Calculations on the reaction Hf-O + HCl → Hf-Cl + H-O of one molecule with one Hf-O bond in HfSiO4 in non-crystalline form (at one 2.16 Å bond picked as typical, with the attacked Hf bonded to 7 O, and the leaving O to 1 Si and 2 Hf at angles of 91° and 137° to the bond, at the transition state) with r2SCAN+rVV10 (remark: a learned potential made the glass; the attacked bond doesn't fully break) yield a Hf(attacked)–O(leaving) distance of 2.36 Å, a distance between the attacked Hf and the Cl of the molecule of 2.86 Å, an interatomic distance between the reacting molecule's Cl and the migrating H of 1.48 Å and an internuclear distance r from the migrating H to the leaving-group O of 1.24 Å.